Calculated properties

| Formula | Symmetry | System | Functional | Remark | Isotropic ⁷⁵As hyperfine coupling a [MHz] | Axial ⁷⁵As hyperfine coupling b (A∥ = a + 2b) [MHz] |
|---|---|---|---|---|---|---|
| zinc-blende gallium arsenide | F$\bar{4}$3m | S–H defect pair (S$_{\mathrm{As}}$–H$_{\mathrm{i}}$), charge +1, spin 1/2, about C3v symmetry, nucleus: As with 4 Ga at 2.42 to 2.45 Å, 4.57 Å from the atom with the most spin, mean of 3 alike | PBEsol on HSE06 geometries | this charge is never the stable one; the isotropic part lacks core polarization; in a test radical the isotropic part was over 25% off the all-electron value | 18.9 | 14.3 |